Calculated properties

Compound, Space group, System, Method, Remark, Result
La3GaC, C2/m, -, SevenNet-0 (machine-learned potential), doubtful: it relaxed to a cell whose proportions differ from the given one's by over 8%, E_form -0.31 eV/atom
Pd5AuAs, P4/mmm, "Pt substituting for Pd (11-fold site), 1 in 20", HISS, -, "near-Fermi-level density of states (DOS, window half-width ≈ 0.4 eV) 0.319 states/eV per atom"
monoclinic Al2Au4Sr3, No. 12, "neutral Sr interstitial, 27-atom cell", BEEF-vdW, -, "near-Fermi-level density of states (DOS, window half-width ≈ 0.4 eV) 0.534 states/eV per atom"
tetragonal SnZn8Sr4GeSi6, No. 121, -, DFT-PBEsol, -, mean atomic volume 19.4 Å^3/atom
tetragonal VO2, No. 87, "(100) surface plane, 10.0 Å film", DFT-PBEsol, -, magnetic moment 0.33 Bohr magnetons per atom
W5Mo3, P4/mmm, "(110) surface, 8.9 Å film", DFT-r2SCAN, -, work function Φ 4.80 eV
monoclinic Cu2B2SSe3, No. 5, "Te-for-S substitution, 1 in 4", DFT-r2SCAN, -, computed largest energy gap near the Fermi level 1.655 eV; computed energy gap between occupied and unoccupied states 1.655 eV
orthorhombic Ti3Zr2C5, No. 71, "(010) surface plane, 8.9 Å film", DFT-PBEsol, -, work function Φ 4.26 eV